Computed values

At the a dielectric-dependent hybrid+SOC level, β-Al1.5Ga0.5O3/β-Al0.75Ga1.25O3 on β-Al1.25Ga0.75O3(010) (remark: this method failed a lab check: barrier for holes) shows a band offset VBM(β-Al1.5Ga0.5O3) − VBM(β-Al0.75Ga1.25O3) of -0.147 eV.
At the r2SCAN+rVV10 level, monoclinic V2O5(001)/rhombohedral Cs2O(0001) shows an ideal work of separation (W_sep) of 1.05 J/m2, a closest atomic contact across the interface of 2.85 Å and a potential step due to the interface dipole of 5.36 eV.